Calculations on a Zn atom (bonded to 4 O; 3.78 Å from the defect) at an O vacancy holding one H (charge +1; as H on metal; the missing O was bonded to 2 Ga and 2 Zn; nearest metals Zn at 1.6 Å, Zn at 1.9 Å, Ga at 3.1 Å, Zn at 3.1 Å and Ga at 3.2 Å) in amorphous GaZnO_x (Ga/Zn = 1/1) with r2SCAN (remark: not checked against measurements; a learned potential made the glass; includes a lasting rearrangement of the glass; without the cell's charged background, about 0.2 eV higher per unit of positive charge; with the core hole its sign may differ) yield an initial-state chemical shift of the Zn 1s binding energy from its mean in the defect-free film of 0.03 eV and a Zn 1s BE shift (initial state only, same atom, defective minus pristine) of -0.08 eV. With r2SCAN, we obtain for a Zn atom (neighbours O at 1.92, 1.99, 2.01 and 2.25 Å; nearest metal Zn at 3.04 Å; 3.04 Å from the defect) at an O vacancy (charge +2; the missing O was bonded to 1 In, 1 Ga and 2 Zn; nearest metals Zn at 1.8 Å, Zn at 1.8 Å, Ga at 2.7 Å, In at 3.0 Å and Zn at 3.0 Å) in amorphous phase of InGaZnO$_{4}$ (3 K/ps quench) (remark: not checked against measurements; a learned potential made the glass; includes a lasting rearrangement of the glass; without the cell's charged background, about 0.2 eV higher per unit of positive charge; with the core hole its sign may differ) an initial-state chemical shift of the Zn 1s binding energy from its mean in the defect-free film of 0.73 eV and a Zn 1s BE shift (initial state only, same atom, defective minus pristine) of 0.54 eV. Calculations on a Zn atom (bonded to 4 O; to 5 O without the defect; 3.58 Å from the defect) at an O vacancy holding two H (charge 0; as two H on metals; the missing O was bonded to 1 In, 1 Ga and 2 Zn; nearest metals Zn at 1.9 Å, Ga at 1.9 Å, Zn at 2.2 Å, In at 2.8 Å and Ga at 3.4 Å) in a-In–Ga–Zn–O with cation ratio In:Ga:Zn = 3:1:2 with r2SCAN (remark: not checked against measurements; a learned potential made the glass; with the core hole its sign may differ) yield an initial-state chemical shift of the Zn 1s binding energy from its mean in the defect-free film of -0.42 eV and a Zn 1s BE shift (initial state only, same atom, defective minus pristine) of -0.21 eV. Calculations on a Zn atom (bonded to 5 O; to 4 O without the defect; 3.96 Å from the defect) at an O vacancy holding two H (charge 0; as two H on metals; the missing O was bonded to 2 Ga and 1 Zn; nearest metals Ga at 1.7 Å, Zn at 1.9 Å, Ga at 2.9 Å, Zn at 3.4 Å and Zn at 3.6 Å) in amorphous GaZnO_x (Ga/Zn = 1/5) with r2SCAN (remark: not checked against measurements; a learned potential made the glass; includes a lasting rearrangement of the glass; with the core hole its sign may differ) yield an initial-state chemical shift of the Zn 1s binding energy from its mean in the defect-free film of -0.50 eV and a Zn 1s BE shift (initial state only, same atom, defective minus pristine) of -0.31 eV. Calculations on a Zn atom (bonded to 4 O; 2.35 Å from the defect) at interstitial H (charge -1; as a hydroxyl; nearest metals Zn at 2.3 Å, Zn at 2.4 Å, Ga at 2.5 Å, In at 2.7 Å and In at 3.0 Å) in amorphous In-Ga-Zn oxide (In:Ga:Zn = 1:2:1) with r2SCAN (remark: not checked against measurements; a learned potential made the glass; metals trap two of the electrons, and in HSE06 such forms are almost never as stable as charge +1; without the cell's charged background, about 0.2 eV higher per unit of positive charge; with the core hole its sign may differ) yield an initial-state chemical shift of the Zn 1s binding energy from its mean in the defect-free film of 0.07 eV and a Zn 1s BE shift (initial state only, same atom, defective minus pristine) of 0.07 eV. Calculations on a Zn atom (bonded to 4 O; 4.00 Å from the defect) at an O vacancy (charge 0; the missing O was bonded to 1 In and 3 Zn; nearest metals Zn at 1.4 Å, Zn at 1.8 Å, In at 2.0 Å, Zn at 2.5 Å and Zn at 3.1 Å) in amorphous InZnO_x (In/Zn = 1/3) with r2SCAN (remark: not checked against measurements; a learned potential made the glass; the structure isn't a minimum in HSE06; with the core hole its sign may differ) yield an initial-state chemical shift of the Zn 1s binding energy from its mean in the defect-free film of 0.16 eV and a Zn 1s BE shift (initial state only, same atom, defective minus pristine) of -0.14 eV. Calculations on a Zn atom (bonded to 4 O; 3.49 Å from the defect) at interstitial H (charge +1; as a hydroxyl; nearest metals Zn at 2.5 Å, Zn at 2.5 Å, In at 2.5 Å, Ga at 2.8 Å and Ga at 2.8 Å) in amorphous In-Ga-Zn oxide (In:Ga:Zn = 4:2:3) with r2SCAN (remark: not checked against measurements; a learned potential made the glass; without the cell's charged background, about 0.2 eV higher per unit of positive charge; with the core hole its sign may differ) yield an initial-state chemical shift of the Zn 1s binding energy from its mean in the defect-free film of 0.29 eV and a Zn 1s BE shift (initial state only, same atom, defective minus pristine) of 0.06 eV. Calculations on a Zn atom (bonded to 4 O; 3.50 Å from the defect) at an O vacancy (charge +2; the missing O was bonded to 2 In, 1 Ga and 1 Zn; nearest metals Zn at 2.2 Å, Ga at 2.4 Å, In at 2.4 Å, In at 2.6 Å and Zn at 3.5 Å) in amorphous In-Ga-Zn oxide (In:Ga:Zn = 2:1:1) with r2SCAN (remark: not checked against measurements; a learned potential made the glass; without the cell's charged background, about 0.2 eV higher per unit of positive charge; with the core hole its sign may differ) yield an initial-state chemical shift of the Zn 1s binding energy from its mean in the defect-free film of 0.09 eV and a Zn 1s BE shift (initial state only, same atom, defective minus pristine) of 0.27 eV. With r2SCAN, we obtain for a Zn atom (bonded to 4 O; 3.60 Å from the defect) (the lower in shift of 2 such) at an O vacancy (charge +2; the missing O was bonded to 2 In and 1 Zn; nearest metals In at 2.2 Å, In at 2.5 Å, Zn at 2.7 Å, Ga at 3.4 Å and Ga at 3.5 Å) in a-In–Ga–Zn–O with cation ratio In:Ga:Zn = 1:3:2 (remark: not checked against measurements; a learned potential made the glass; includes a lasting rearrangement of the glass; without the cell's charged background, about 0.2 eV higher per unit of positive charge; with the core hole its sign may differ) an initial-state chemical shift of the Zn 1s binding energy from its mean in the defect-free film of -0.07 eV and a Zn 1s BE shift (initial state only, same atom, defective minus pristine) of -0.07 eV. With r2SCAN, we obtain for a Zn atom (bonded to 4 O; 3.92 Å from the defect) at interstitial H (charge +1; as a hydroxyl; nearest metals Ga at 2.4 Å, Zn at 2.5 Å, Zn at 2.6 Å, Ga at 2.8 Å and Zn at 3.1 Å) in amorphous GaZnO_x (Ga/Zn = 1/2) (remark: not checked against measurements; a learned potential made the glass; without the cell's charged background, about 0.2 eV higher per unit of positive charge; with the core hole its sign may differ) an initial-state chemical shift of the Zn 1s binding energy from its mean in the defect-free film of 0.11 eV and a Zn 1s BE shift (initial state only, same atom, defective minus pristine) of 0.06 eV. Calculations on a Zn atom (bonded to 4 O; 2.71 Å from the defect) at interstitial H (charge +1; as a hydroxyl; nearest metals Zn at 2.4 Å, In at 2.5 Å, Zn at 2.6 Å, In at 2.7 Å and Zn at 2.7 Å) in amorphous InZnO_x (In/Zn = 1/1) with r2SCAN (remark: not checked against measurements; a learned potential made the glass; includes a lasting rearrangement of the glass; without the cell's charged background, about 0.2 eV higher per unit of positive charge; with the core hole its sign may differ) yield an initial-state chemical shift of the Zn 1s binding energy from its mean in the defect-free film of -0.38 eV and a Zn 1s BE shift (initial state only, same atom, defective minus pristine) of -0.12 eV. With r2SCAN, we obtain for a Zn atom (bonded to 4 O; 2.39 Å from the defect) at interstitial H (charge +1; as a hydroxyl; nearest metals Zn at 2.4 Å, In at 2.7 Å, Ga at 2.8 Å, In at 2.8 Å and Zn at 3.0 Å) in a-In–Ga–Zn–O with cation ratio In:Ga:Zn = 5:1:3 (remark: not checked against measurements; a learned potential made the glass; without the cell's charged background, about 0.2 eV higher per unit of positive charge; with the core hole its sign may differ) an initial-state chemical shift of the Zn 1s binding energy from its mean in the defect-free film of 0.53 eV and a Zn 1s BE shift (initial state only, same atom, defective minus pristine) of -0.06 eV. Calculations on a Zn atom (bonded to 4 O; 3.72 Å from the defect) at interstitial H (charge -1; as H on metal; nearest metals Zn at 1.6 Å, Ga at 1.8 Å, In at 3.0 Å, Zn at 3.5 Å and In at 3.5 Å) in amorphous In-Ga-Zn oxide (In:Ga:Zn = 2:1:2) with r2SCAN (remark: not checked against measurements; a learned potential made the glass; usually not the lowest form at this charge; includes a lasting rearrangement of the glass; without the cell's charged background, about 0.2 eV higher per unit of positive charge; with the core hole its sign may differ) yield an initial-state chemical shift of the Zn 1s binding energy from its mean in the defect-free film of -0.12 eV and a Zn 1s BE shift (initial state only, same atom, defective minus pristine) of 0.14 eV. With r2SCAN, we obtain for a Zn atom (bonded to 4 O; 3.60 Å from the defect) at interstitial H (charge -1; as H on metal; nearest metals In at 1.7 Å, Ga at 2.5 Å, Ga at 2.6 Å, Zn at 3.2 Å and Ga at 3.3 Å) in a-In–Ga–Zn–O with cation ratio In:Ga:Zn = 2:2:1 (remark: not checked against measurements; a learned potential made the glass; usually not the lowest form at this charge; includes a lasting rearrangement of the glass; without the cell's charged background, about 0.2 eV higher per unit of positive charge; with the core hole its sign may differ) an initial-state chemical shift of the Zn 1s binding energy from its mean in the defect-free film of 0.38 eV and a Zn 1s BE shift (initial state only, same atom, defective minus pristine) of -0.03 eV. With r2SCAN, we obtain for a Zn atom (bonded to 4 O; 3.19 Å from the defect) at interstitial H (charge -1; as H on metal; nearest metals Zn at 1.7 Å, In at 1.9 Å, Zn at 2.3 Å, Zn at 2.9 Å and Ga at 3.1 Å) in amorphous In-Ga-Zn oxide (In:Ga:Zn = 1:1:2) (remark: not checked against measurements; a learned potential made the glass; usually not the lowest form at this charge; includes a lasting rearrangement of the glass; without the cell's charged background, about 0.2 eV higher per unit of positive charge; with the core hole its sign may differ) an initial-state chemical shift of the Zn 1s binding energy from its mean in the defect-free film of 0.25 eV and a Zn 1s BE shift (initial state only, same atom, defective minus pristine) of 0.13 eV. With r2SCAN, we obtain for a Zn atom (bonded to 5 O; to 4 O without the defect; 3.67 Å from the defect) at an O vacancy (charge 0; the missing O was bonded to 4 In; nearest metals In at 1.5 Å, In at 2.1 Å, In at 2.2 Å, In at 2.6 Å and Zn at 3.7 Å) in amorphous In-Ga-Zn oxide (In:Ga:Zn = 5:1:6) (remark: not checked against measurements; a learned potential made the glass; with the core hole its sign may differ) an initial-state chemical shift of the Zn 1s binding energy from its mean in the defect-free film of -0.01 eV and a Zn 1s BE shift (initial state only, same atom, defective minus pristine) of -0.09 eV.